According to PBEsol+D3(BJ), trigonal In3PAsSb [P3m1, no. 156] has a mean atomic volume of 28.2 Å3/atom.